| formula | symmetry | case | method | result |
|---|---|---|---|---|
| ScPd2Cu | P4/mmm | - | r2SCAN | density of states within about 0.2 eV of the Fermi level 0.338 states/eV per atom; mean Fermi velocity 2.882 10⁵ m/s; shear modulus (Hill average) 59.37 GPa; Young's modulus (Hill average) 157.4 GPa; elastic constant C11 211.5 GPa; elastic constant C12 119.5 GPa |
| PtAu2Cu | Cmmm | - | HISS | density of states within about 0.2 eV of the Fermi level 0.240 states/eV per atom; mean Fermi velocity 9.819 10⁵ m/s |
| Heusler VNi2Ga | - | - | HSE12s | density of states within about 0.2 eV of the Fermi level 0.440 states/eV per atom; mean Fermi velocity 4.713 10⁵ m/s |
| rhombohedral Zr3N2 | #166 | uniaxial strain ∥ [1-100]: -2.4% | HSEsol | density of states within about 0.2 eV of the Fermi level 0.269 states/eV per atom; energy relative to the unstrained cell 7.488 meV/atom; uniaxial stress, positive in tension -7.644 GPa |
| orthorhombic HfGaAl | #51 | - | PBEsol | density of states within about 0.2 eV of the Fermi level 0.451 states/eV per atom |
| cubic TaNbV4 | #216 | using the ZrNbV4 cell parameters | HSE12s | density of states within about 0.2 eV of the Fermi level 1.399 states/eV per atom |
| rhombohedral SrCu4Sb2 | #166 | - | LDA | density of states within about 0.2 eV of the Fermi level 0.307 states/eV per atom |
| cubic Ir2ZnAl | #225 | - | rSCAN | density of states within about 0.2 eV of the Fermi level 0.230 states/eV per atom; mean Fermi velocity 10.35 10⁵ m/s |
| cubic LaYInCd | #216 | - | PBEsol | density of states within about 0.2 eV of the Fermi level 0.952 states/eV per atom; mean Fermi velocity 2.512 10⁵ m/s; shear modulus (Hill average) 26.50 GPa; Young's modulus (Hill average) 69.06 GPa; elastic constant C11 74.62 GPa; elastic constant C12 50.29 GPa |
| tetragonal BaZn2GaSn | #107 | - | optPBE-vdW | density of states within about 0.2 eV of the Fermi level 0.359 states/eV per atom |
| cubic La2InSi | #225 | - | rMS-RPBEl | density of states within about 0.2 eV of the Fermi level 0.842 states/eV per atom; mean Fermi velocity 3.985 10⁵ m/s |
| orthorhombic HfZrCo2Zn | #44 | under uniaxial strain of +2.25% in the [010] direction, other dimensions fixed | PBEsol | density of states within about 0.2 eV of the Fermi level 0.895 states/eV per atom; energy relative to the unstrained cell 6.304 meV/atom; uniaxial stress, positive in tension 5.765 GPa |
| rhombohedral Hf2Nb5 | #166 | - | PBEsol | density of states within about 0.2 eV of the Fermi level 1.528 states/eV per atom |
| cubic Cu6SnSb | #225 | using the Rh6SnSb cell parameters | TPSS | density of states within about 0.2 eV of the Fermi level 0.291 states/eV per atom |
| orthorhombic Hf3ZrCN3 | #47 | - | LDA | density of states within about 0.2 eV of the Fermi level 0.287 states/eV per atom |
| Mg4RhAg | P4/mmm | at 1.5 GPa | HSE06 | density of states within about 0.2 eV of the Fermi level 0.224 states/eV per atom |